First-principles data

Task: estimate the optB88-vdW//rev-vdW-DF2 result for H2 adsorbed on Al-terminated Al3Ta(110) (remark: the same calculation in rev-vdW-DF2 missed its lab check on binding energies).
Answer: harmonic free energy of adsorption at 10 Pa (200 °C) 0.63 eV, harmonic free energy of adsorption at 10 Pa (300 °C) 0.76 eV and harmonic free energy of adsorption at 10 Pa (400 °C) 0.89 eV

Q: What does rev-vdW-DF2 give for WCl3 adsorbed on the Si-terminated (112) surface of tetragonal WSi2 (remark: this method missed its lab check on binding energies)?
A: The harmonic free energy of adsorption at 10 Pa (200 °C) is -3.87 eV, the harmonic free energy of adsorption at 10 Pa (300 °C) is -3.59 eV and the harmonic free energy of adsorption at 10 Pa (400 °C) is -3.31 eV.

Task: estimate the rev-vdW-DF2 result for the AlI/Mo(111) adsorption system (remark: this method missed its lab check on binding energies).
Answer: harmonic free energy of adsorption at 10 Pa (200 °C) -2.59 eV, harmonic free energy of adsorption at 10 Pa (300 °C) -2.34 eV and harmonic free energy of adsorption at 10 Pa (400 °C) -2.10 eV

Q: What does rev-vdW-DF2 give for CO adsorbed on N/Ti-terminated TiN(100) (remark: this method missed its lab check on binding energies)?
A: The harmonic free energy of adsorption at 10 Pa (200 °C) is 0.26 eV, the harmonic free energy of adsorption at 10 Pa (300 °C) is 0.48 eV and the harmonic free energy of adsorption at 10 Pa (400 °C) is 0.69 eV.

Task: estimate the RPBE//rev-vdW-DF2 result for SiO adsorbed on Si-terminated NbSi2(10-12) (remark: the same calculation in rev-vdW-DF2 missed its lab check on binding energies).
Answer: harmonic free energy of adsorption at 10 Pa (200 °C) -0.88 eV, harmonic free energy of adsorption at 10 Pa (300 °C) -0.63 eV and harmonic free energy of adsorption at 10 Pa (400 °C) -0.39 eV

Task: estimate the RPBE//rev-vdW-DF2 result for NO adsorbed on Si-terminated C49-TiSi2(021) (axes a < c < b) (remark: the same calculation in rev-vdW-DF2 missed its lab check on binding energies; the surface itself rearranges).
Answer: harmonic free energy of adsorption at 10 Pa (200 °C) -0.47 eV, harmonic free energy of adsorption at 10 Pa (300 °C) -0.21 eV and harmonic free energy of adsorption at 10 Pa (400 °C) 0.05 eV

Q: What does rev-vdW-DF2 give for AlCpI2 adsorbed on Al/Sc-terminated Al3Sc(111) (remark: this method missed its lab check on binding energies)?
A: The harmonic free energy of adsorption at 10 Pa (200 °C) is -1.11 eV, the harmonic free energy of adsorption at 10 Pa (300 °C) is -0.84 eV and the harmonic free energy of adsorption at 10 Pa (400 °C) is -0.56 eV.

Task: estimate the optB88-vdW//rev-vdW-DF2 result for CpH adsorbed on Si-terminated PtSi(011) (axes b < a < c) (remark: the same calculation in rev-vdW-DF2 missed its lab check on binding energies).
Answer: harmonic free energy of adsorption at 10 Pa (200 °C) -0.75 eV, harmonic free energy of adsorption at 10 Pa (300 °C) -0.46 eV and harmonic free energy of adsorption at 10 Pa (400 °C) -0.18 eV

Task: estimate the rev-vdW-DF2 result for cod adsorbed on Rh(211) (cod: 1,5-cyclooctadiene) (remark: this method missed its lab check on binding energies).
Answer: harmonic free energy of adsorption at 10 Pa (200 °C) -1.36 eV, harmonic free energy of adsorption at 10 Pa (300 °C) -1.07 eV and harmonic free energy of adsorption at 10 Pa (400 °C) -0.78 eV

Q: What does r²SCAN+rVV10//rev-vdW-DF2 give for Si2H6 adsorbed on Si-terminated TaSi2(10-12) (remark: the same calculation in rev-vdW-DF2 missed its lab check on binding energies; an adsorbate has partly split)?
A: The harmonic free energy of adsorption at 10 Pa (200 °C) is -0.29 eV, the harmonic free energy of adsorption at 10 Pa (300 °C) is -0.02 eV and the harmonic free energy of adsorption at 10 Pa (400 °C) is 0.25 eV.

Task: estimate the optB88-vdW//rev-vdW-DF2 result for CH3CCH adsorbed on the Al/Ni-terminated NiAl(110) surface (remark: the same calculation in rev-vdW-DF2 missed its lab check on binding energies).
Answer: harmonic free energy of adsorption at 10 Pa (200 °C) -0.64 eV, harmonic free energy of adsorption at 10 Pa (300 °C) -0.38 eV and harmonic free energy of adsorption at 10 Pa (400 °C) -0.11 eV

Task: estimate the r²SCAN+rVV10//rev-vdW-DF2 result for CH3CH(CH3)NCHCHNC(CH2)CH3 on Ni-terminated δ-Ni2Si(100), indexed with b < a < c (remark: the same calculation in rev-vdW-DF2 missed its lab check on binding energies).
Answer: harmonic free energy of adsorption at 10 Pa (200 °C) -1.88 eV, harmonic free energy of adsorption at 10 Pa (300 °C) -1.53 eV and harmonic free energy of adsorption at 10 Pa (400 °C) -1.18 eV

Task: estimate the RPBE//rev-vdW-DF2 result for MoF6 on Si-terminated Mo5Si3(110) (remark: the same calculation in rev-vdW-DF2 missed its lab check on binding energies).
Answer: harmonic free energy of adsorption at 10 Pa (200 °C) 0.35 eV, harmonic free energy of adsorption at 10 Pa (300 °C) 0.57 eV and harmonic free energy of adsorption at 10 Pa (400 °C) 0.80 eV

Q: What does optB88-vdW//rev-vdW-DF2 give for CH3C(CH2)OH adsorbed on Al/Rh-terminated RhAl(110) (remark: the same calculation in rev-vdW-DF2 missed its lab check on binding energies)?
A: The harmonic free energy of adsorption at 10 Pa (200 °C) is 0.29 eV, the harmonic free energy of adsorption at 10 Pa (300 °C) is 0.56 eV and the harmonic free energy of adsorption at 10 Pa (400 °C) is 0.84 eV.

Task: estimate the rev-vdW-DF2 result for HN(CH3)2 adsorbed on the Al/Ir-terminated IrAl(110) surface (remark: this method missed its lab check on binding energies).
Answer: harmonic free energy of adsorption at 10 Pa (200 °C) 0.10 eV, harmonic free energy of adsorption at 10 Pa (300 °C) 0.35 eV and harmonic free energy of adsorption at 10 Pa (400 °C) 0.60 eV

Task: estimate the rev-vdW-DF2 result for the SiHCl3/Co(0001) adsorption system (remark: this method missed its lab check on binding energies; some starts fell apart, so it may be short-lived).
Answer: harmonic free energy of adsorption at 10 Pa (200 °C) 0.77 eV, harmonic free energy of adsorption at 10 Pa (300 °C) 1.01 eV and harmonic free energy of adsorption at 10 Pa (400 °C) 1.24 eV

Q: What does rev-vdW-DF2 give for HBr on Si-terminated Mo3Si(110) (remark: this method missed its lab check on binding energies; some starts fell apart, so it may be short-lived)?
A: The harmonic free energy of adsorption at 10 Pa (200 °C) is 0.68 eV, the harmonic free energy of adsorption at 10 Pa (300 °C) is 0.89 eV and the harmonic free energy of adsorption at 10 Pa (400 °C) is 1.10 eV.

Task: estimate the rev-vdW-DF2 result for RuO3 on Al-terminated RuAl(100) (remark: this method missed its lab check on binding energies).
Answer: harmonic free energy of adsorption at 10 Pa (200 °C) -5.11 eV, harmonic free energy of adsorption at 10 Pa (300 °C) -4.82 eV and harmonic free energy of adsorption at 10 Pa (400 °C) -4.52 eV

Q: What does RPBE//rev-vdW-DF2 give for SiH2I2 adsorbed on the Co/Si-terminated CoSi(100) surface (remark: the same calculation in rev-vdW-DF2 missed its lab check on binding energies; an adsorbate has partly split; some starts fell apart, so it may be short-lived)?
A: The harmonic free energy of adsorption at 10 Pa (200 °C) is 0.07 eV, the harmonic free energy of adsorption at 10 Pa (300 °C) is 0.34 eV and the harmonic free energy of adsorption at 10 Pa (400 °C) is 0.60 eV.

Q: What does optB88-vdW//rev-vdW-DF2 give for the NH3/Ru(0001) adsorption system (remark: the same calculation in rev-vdW-DF2 missed its lab check on binding energies)?
A: The harmonic free energy of adsorption at 10 Pa (200 °C) is -0.04 eV, the harmonic free energy of adsorption at 10 Pa (300 °C) is 0.18 eV and the harmonic free energy of adsorption at 10 Pa (400 °C) is 0.39 eV.

Task: estimate the optB88-vdW//rev-vdW-DF2 result for HCN adsorbed on Al-terminated γ-TiAl(110) (remark: the same calculation in rev-vdW-DF2 missed its lab check on binding energies).
Answer: harmonic free energy of adsorption at 10 Pa (200 °C) -1.28 eV, harmonic free energy of adsorption at 10 Pa (300 °C) -1.02 eV and harmonic free energy of adsorption at 10 Pa (400 °C) -0.76 eV

Q: What does rev-vdW-DF2 give for CH4/MoSi2(110) (tetragonal phase, Mo/Si-terminated) (remark: this method missed its lab check on binding energies)?
A: The harmonic free energy of adsorption at 10 Pa (200 °C) is 0.67 eV, the harmonic free energy of adsorption at 10 Pa (300 °C) is 0.85 eV and the harmonic free energy of adsorption at 10 Pa (400 °C) is 1.02 eV.

Task: estimate the optB88-vdW//rev-vdW-DF2 result for the SiH2(CH3)2/Cu(111) adsorption system (remark: the same calculation in rev-vdW-DF2 missed its lab check on binding energies).
Answer: harmonic free energy of adsorption at 10 Pa (200 °C) 0.70 eV, harmonic free energy of adsorption at 10 Pa (300 °C) 0.93 eV and harmonic free energy of adsorption at 10 Pa (400 °C) 1.16 eV

Q: What does r²SCAN+rVV10//rev-vdW-DF2 give for MoOCl4 adsorbed on Mo/N-terminated β-Mo2N(001) (remark: the same calculation in rev-vdW-DF2 missed its lab check on binding energies; some starts fell apart, so it may be short-lived)?
A: The harmonic free energy of adsorption at 10 Pa (200 °C) is -5.52 eV, the harmonic free energy of adsorption at 10 Pa (300 °C) is -5.23 eV and the harmonic free energy of adsorption at 10 Pa (400 °C) is -4.94 eV.